Computed values

Formula & System & Method & Remark & Energy relative to the average O site, charge +2 [eV] \\
\hline
oxygen vacancy (V_O) in a-InGaZnO$_4$ & mean over O sites bonded to 2 Ga + 2 Zn & DFT-r2SCAN & a learned potential made the glass; not checked against measurements & -0.02 \\